Computed values

the reaction CH3CH2CHC* → CH3CHCHC* + H* on Si/Ti-terminated C54-TiSi2(131) (axes a < b < c) by rev-vdW-DF2 -> d_TS(C-H), breaking bond 1.60 Å, absolute value of the transition-state imaginary frequency, frozen slab 804 1/cm, Bader charge on the adsorbate in the transition state (net) -1.70 e, ZPE(TS) − ZPE(reactant state) -0.16 eV
amorphous 1:4:1 indium-gallium-zinc oxide, Ga atom (bonded to 5 O; 3.14 Å from the defect) at an O vacancy holding one H (charge -1; as H on metal; the missing O was bonded to 2 Ga and 1 Zn; nearest metals Ga at 1.3 Å, Ga at 1.7 Å, Zn at 2.1 Å, Ga at 3.0 Å and Ga at 3.5 Å) by LAK on r²SCAN geometries (remark: such values missed their lab check; a learned potential made the glass; metals trap two of the electrons, and in HSE06 such forms are almost never as stable as charge +1) -> ⁷¹Ga quadrupolar coupling constant C_Q 14.2 MHz